Calculated properties

formula  case  method  remark  result
W–O bond cleavage in WO2(OH)-OWO2OH (a cluster model of WO3) by F⁻ in aqueous solution  no further explicit waters, etchant at 1 mol/L, a path on which the metal first binds the new group  r2SCAN-D4/SMD//B3LYP-D4  this method missed its lab check; the metal has fewer neighbors than in many solids, so may react far more easily than its film; the metal may hold too few waters; with so few waters the barrier may be far off; ωB97M-V's barriers on metals are below measured ones; forms with a further bridge, which can be much lower, were left out  Gibbs free energy barrier at 25 °C (largest rise from the reactants or any preceding minimum) 22.9 kJ/mol; log10 of the pseudo-first-order Eyring rate constant per bond in s⁻¹ at 25 °C and 1 mol/L etchant 8.8
aqueous oxidation of the Si-Si bond of SiH(OH)-SiH2 in the ring SiH(OH)(SiH2)5 (a cluster model of amorphous silicon) by peracetic acid  3 further explicit waters, etchant at 1 mol/L, multistep oxidation  ωB97M-V/C-PCM//B3LYP-D4  this method missed its lab check  Gibbs free energy barrier at 25 °C (largest rise from the reactants or any preceding minimum) 92.6 kJ/mol; log10 of the pseudo-first-order Eyring rate constant per bond in s⁻¹ at 25 °C and 1 mol/L etchant -3.4
Ge(GeH3)3-GeH3/H2O etch reaction (germanium cluster model, Ge-Ge bond breaking, H3PO4-assisted, aqueous)  3 further explicit waters, etchant at 1 mol/L, direct path with no adduct  r2SCAN-D4/SMD//B3LYP-D4  this method missed its lab check; ωB97M-V's barriers for Ge and SiGe are far above those from measured etch rates  Gibbs free energy barrier at 25 °C (largest rise from the reactants or any preceding minimum) 182.2 kJ/mol; log10 of the pseudo-first-order Eyring rate constant per bond in s⁻¹ at 25 °C and 1 mol/L etchant -19.1
Ge–O bond cleavage in Ge(OGeH3)(OH)2-OGeH3 (a cluster model of GeO2) by HF2⁻ in aqueous solution  3 further explicit waters, etchant at 1 mol/L, associative path  ωB97M-V/SMD//B3LYP-D4  this method missed its lab check  Gibbs free energy barrier at 25 °C (largest rise from the reactants or any preceding minimum) 29.9 kJ/mol; log10 of the pseudo-first-order Eyring rate constant per bond in s⁻¹ at 25 °C and 1 mol/L etchant 7.6; log k2 (Eyring, per bond, k2 in M⁻¹ s⁻¹, 25 °C, infinite dilution) 7.6
rupture of the Ga–O linkage in [Ga(OH)3-OSi(OH)3]⁻, a cluster model of gallium silicate, on reaction with HF2⁻ under aqueous conditions  3 further explicit waters, etchant at 1 mol/L, a path on which the metal first binds the new group  r2SCAN-D4/SMD//B3LYP-D4  this method missed its lab check; continuum solvation is poor at so high a charge; the metal has fewer neighbors than in many solids, so may react far more easily than its film; the metal may hold too few waters; ωB97M-V's barriers on metals are below measured ones; forms with a further bridge, which can be much lower, were left out  Gibbs free energy barrier at 25 °C (largest rise from the reactants or any preceding minimum) 38.9 kJ/mol; log10 of the pseudo-first-order Eyring rate constant per bond in s⁻¹ at 25 °C and 1 mol/L etchant 6.0
aqueous reaction of the OH⁻ ion with GeF3-NHGe(OH)3 (a model cluster for the oxidised surface of germanium nitride) that breaks the Ge–N bond  3 further explicit waters, etchant at 1 mol/L, an alternative to the lowest path found, associative path  r2SCAN-D4/SMD//B3LYP-D4  this method missed its lab check; rough, as a constrained structure stands in for a saddle  Gibbs free energy barrier at 25 °C (largest rise from the reactants or any preceding minimum) 28.0 kJ/mol
the aqueous cleavage of the Si-Sb bond of SiH2(OH)-SbH2 (a cluster model of antimony-doped silicon) by F⁻ with NH4⁺  3 further explicit waters, etchant at 1 mol/L, its parts already together, associative path  LC-ωPBE-D3(BJ)/SMD//B3LYP-D4  this method missed its lab check; the vibrations don't confirm a saddle  Gibbs free energy barrier at 25 °C (largest rise from the reactants or any preceding minimum) 40.2 kJ/mol; log10(k_Eyring/s⁻¹) per bond at 25 °C with 1 mol/L pre-associated etchant 5.7
Si-N bond scission by aqueous H3PO4 in SiF3-NHSiH3 (a model cluster for Si3N4)  6 further explicit waters, etchant at 1 mol/L, associative path  ωB97M-V/C-PCM//B3LYP-D4  this method missed its lab check; ωB97M-V's Si-N barriers are far below those from measured etch rates  Gibbs free energy barrier at 25 °C (largest rise from the reactants or any preceding minimum) 52.5 kJ/mol; log10 of the pseudo-first-order Eyring rate constant per bond in s⁻¹ at 25 °C and 1 mol/L etchant 3.6
wet-chemical oxidation of the Si-Ge bond of the SiGe model cluster SiH(GeH3)(OH)-GeH3 by AcOOH with HF in water  3 further explicit waters, etchant at 1 mol/L, its parts already together, multistep oxidation  ωB97M-V/SMD//B3LYP-D4  this method missed its lab check; ωB97M-V's barriers for Ge and SiGe are far above those from measured etch rates  Gibbs free energy barrier at 25 °C (largest rise from the reactants or any preceding minimum) 81.4 kJ/mol; log10(k_Eyring/s⁻¹) per bond at 25 °C with 1 mol/L pre-associated etchant -1.5
aqueous oxidation of the Si-Si bond of SiF3-SiH2PH2 (a cluster model of phosphorus-doped silicon) by peracetic acid  3 further explicit waters, etchant at 1 mol/L, multistep oxidation  r2SCAN-D4/SMD//B3LYP-D4  this method missed its lab check  Gibbs free energy barrier at 25 °C (largest rise from the reactants or any preceding minimum) 26.2 kJ/mol; log10 of the pseudo-first-order Eyring rate constant per bond in s⁻¹ at 25 °C and 1 mol/L etchant 8.2
Si-O bond-breaking step in the wet etch of Si(CH3)2(OH)-OSiH3 (low-k organosilicate glass cluster model) by aqueous F⁻ with NH4⁺  3 further explicit waters, etchant at 1 mol/L, its parts already together, associative path  LC-ωPBE-D3(BJ)/SMD//B3LYP-D4  this method missed its lab check  Gibbs free energy barrier at 25 °C (largest rise from the reactants or any preceding minimum) 81.1 kJ/mol; log10(k_Eyring/s⁻¹) per bond at 25 °C with 1 mol/L pre-associated etchant -1.4
Si-O bond breaking by H3PO4(aq) in SiO2 modeled as a Si(OSiH3)(OH)2-OSiH3 cluster  2 further explicit waters, etchant at 1 mol/L, associative path  r2SCAN-D4/SMD//B3LYP-D4  this method missed its lab check  Gibbs free energy barrier at 25 °C (largest rise from the reactants or any preceding minimum) 60.3 kJ/mol; log10 of the pseudo-first-order Eyring rate constant per bond in s⁻¹ at 25 °C and 1 mol/L etchant 2.2